Computed values

Compound, System, Theory, Remark, Shortest Cr-N distance from the solute [Å], Shortest Cr-Rh distance from the solute [Å], Bader charge of the Cr solute [e], Hirshfeld magnetic moment of the Cr solute [μB], Voronoi volume of the Cr solute [Å³]
chromium at the coincidence-lattice interface of rhodium (111) with the (0001) face of β-phase Si₃N₄, "most favorable segregation site, 1 solute per 1.56 nm², supercell with 25:3 surface cells, rotation angle 30°, in-plane strains in Si₃N₄ of 2% and 2%", DFT-r2SCAN, "an idealized interface, with no sites tried inside the Si3N4", 1.97, 2.62, 1.15, 2.80, 14.3